DFT results

We ran GGA-PBEsol on B2 TiRu (Pm-3m) (-1.6% biaxial strain in the (110) plane) and found that its DOS near E_F (about ±0.2 eV) is 0.267 states/eV per atom, its average Fermi velocity is 6.791 10⁵ m/s, its E_strain is 9.644 meV/atom and its mean in-plane stress (negative in compression) is -6.974 GPa.
We ran GGA-PBE on HfO4Sn (F-43m, no. 216) and found that its static k value is 4.0.
When CSi4 (Cm, no. 8) is calculated with r2SCAN+D3(BJ), the theoretical bandgap is 0.00 eV. When Si0.8C0.2 (alloy, amorphous) is measured, the band gap is 2.0 eV (film, plasma-deposited from SiH4 and C2H4).
When O6Ti2Zr (C2, no. 5) is calculated with GGA-PBE, the average volume per atom is 21.6 A^3/atom.